- ErSCl in Pmmn: r2SCAN+rVV10 EFG tensor eigenvalue V_zz for S 0.92 ×10²¹ V/m², EFG asymmetry parameter η at the S site 0.86, S NQCC (absolute value) 1.54 MHz, highest-frequency S NQR line 0.859 MHz, EFG tensor eigenvalue V_zz for Cl -3.77 ×10²¹ V/m², EFG asymmetry parameter η at the Cl site 0.63
- RhInSn3 in C2/m: r²SCAN interband ε_2 at 0.5 eV 62, interband ε_2 at 0.75 eV 42, interband ε_2 at 1 eV 49, interband ε_2 at 1.25 eV 43, interband ε_2 at 1.5 eV 40, interband ε_2 at 2 eV 36
- TbAgSn in P63mc: r²SCAN (remark: metallic, and in good metals electrons carry most of the heat) electronic part of the thermal conductivity at 300 K derived from the electrical resistivity via the W–F law 23 W m⁻¹ K⁻¹, B/G 1.71, speed of longitudinal sound waves 3.95 km/s, shear wave velocity 2.27 km/s, average sound velocity 2.52 km/s, Debye temperature (Θ_D) 261 K, minimum lattice thermal conductivity 0.57 W m⁻¹ K⁻¹
- Ti3Nb2Zn3 in Immm: r²SCAN resistivity–mean free path product along the worst axis 39.5 ×10⁻¹⁶ Ω m²
- Y2VB6 in P6/mmm: r²SCAN compression modulus 178 GPa
- Ba2SiS8O28 in P21/c: r²SCAN B/G 1.91, speed of longitudinal sound waves 3.44 km/s, shear wave velocity 1.91 km/s, average sound velocity 2.12 km/s, Debye temperature (Θ_D) 251 K, minimum lattice thermal conductivity 0.64 W m⁻¹ K⁻¹
- La3Pd7Au2 in R-3m: r²SCAN Au 5d orbital occupancy per atom 9.6, mean energy of the filled gold 5d states measured from the Fermi level -4.82 eV
- Ta6FeGa2 in P-62m: r²SCAN resistivity–mean free path product along the worst axis 54.9 ×10⁻¹⁶ Ω m², degree of transport spin polarisation 11 %
- Sr2MnTaO6 in C2/m: r2SCAN+U electron effective mass m* 0.63 mₑ
- Ca3Au in P21/m: r²SCAN Au 5d orbital occupancy per atom 9.9, mean energy of the filled gold 5d states measured from the Fermi level -4.92 eV
- CaCe2RhPt2Pb3 in Amm2: r²SCAN average net Bader charge per Ca atom 1.39 e, average net Bader charge per Ce atom 1.51 e, average net Bader charge per Rh atom -0.85 e, average net Bader charge per Pt atom -1.48 e, average net Bader charge per Pb atom -0.20 e
- Ni5Pt6Ga in Immm: r²SCAN average net Bader charge per Ni atom 0.42 e, average net Bader charge per Pt atom -0.50 e, average net Bader charge per Ga atom 0.90 e